DFT results

[DFT-HSE06] SnGe11 in C222, Ga substituting for Sn, 1 in 4: DOS within ~0.4 eV of E_F = 0.098 states/eV per atom
[DFT-HSE06] ordered W0.75Mo0.25C in No. 187, neutral V_C defect (next to 3 Mo and 3 W), calculated in a cell of 32 atoms: DOS within ~0.4 eV of E_F = 0.147 states/eV per atom
[DFT-PBEsol] Fe2ZrSi2 in No. 139, (100) surface, 5.7 Å thick: surface energy γ = 2.93 J m⁻²
[PET-MAD-S 1.6 (machine-learned potential)] Zr2RuGe2 in No. 127, (100) surface, 9.7 Å thick: surface energy γ = 2.09 J m⁻²
[r2SCAN+rVV10] W2SeTe3, sheet (remark: doubtful): ionization potential (IP) = 4.83 eV
[DFT-r2SCAN] Mg3Y3PdAgAl in No. 174: average volume per atom = 23.0 Å3/atom
[DFT-HSE06] Pd6Au5Al in No. 71, neutral V_Au defect (site 2 of 3), 24-atom supercell, referenced to the pure elements (remark: doubtful: it includes the strain energy of another functional's geometry): energy of formation = 1.56 eV
[rev-vdW-DF2] ZrTaV2Ge2 in No. 99: DOS within ~0.4 eV of E_F = 0.497 states/eV per atom
[optB88-vdW] Mo3Ir in Pm-3n, Sn substituting for Ir, 1 in 8: DOS within ~0.4 eV of E_F = 1.036 states/eV per atom
[DFT-r2SCAN] Na3Sn2F6Cl in No. 167, Bi_Sn defect, 1 out of 4: a = 5.687 Å, unit-cell parameter c = 42.24 Å, average bond length at the dopant site (3 nearest neighbors) = 2.214 Å, volume change per atom = -1.835 %
[DFT-HSE06] KCuC2 in No. 131, neutral K_i defect, calculated in a cell of 32 atoms: computed widest band gap in the vicinity of the Fermi level = 2.764 eV, computed gap between the highest occupied and lowest unoccupied levels = 0.000 eV
[OFR2] Ni2GaP, (010)-oriented slab, roughly 8 angstroms thick, using the ordered phase's crystallographic axes, outermost phosphorus atoms replaced by arsenic: electron work function = 4.70 eV